DFT results

| compound | case | functional | remark | ⁷⁵As isotropic hyperfine coupling constant a_iso [MHz] | ⁷⁵As dipolar hyperfine coupling A_dip (A∥ = A_iso + 2A_dip) [MHz] |
|---|---|---|---|---|---|
| GaAs (gallium arsenide) | W dopant on a Ga site (WGa), charge 0, spin 1/2, about D2d symmetry, nucleus: As with 4 Ga at 2.45 to 2.46 Å, 4.71 Å from the atom with the most spin, mean of 8 alike | PBEsol on HSE06 geometries | the ground state is unsure; the isotropic part lacks core polarization; in a test radical the isotropic part was over 25% off the all-electron value | 0.68 | 1.27 |